Crystal	System	Functional	Remark	Lower limit of log10 r_uptake(Ru(0001)) − log10 r_uptake(SiOCH) at 150 °C	Maximum log10 ratio of uptake rates, Ru(0001) over SiOCH, at 150 °C (upper bound)
pristine Ru(0001) against a methylated amorphous SiO2 model of SiOCH bearing 2.8 Si-CH3 and 1.4 OH groups per nm²	initial uptake of bis(ethylcyclopentadienyl)ruthenium after the inhibitor N,N-dimethylaniline (100 Pa; a layer with a one-molecule gap in each cell wherever it stays), precursor pressure of 10 Pa	transition-state theory on r2SCAN+rVV10 (no better than guessing on published processes)	this method missed its lab check on sticking probabilities; first steps on ideal surfaces, not a film's selectivity; one patch of a glass that a learned potential made; the limits are for a further step that takes 1 s or no time; the slab may have a lower form; this approach missed its lab check on selectivity; uptake on Ru(0001) is rough; uptake on SiOCH may be too high	18.8	22.8